Within PET-OMat-S (machine-learned potential), In2Ga2Al3N7 (space group R3m) is found to have an incompressibility of 157 GPa.

CuHfN$_{2}$ (space group I4$_{1}$/amd) was studied in DFT (PBEsol), where its incompressibility equals 192 GPa.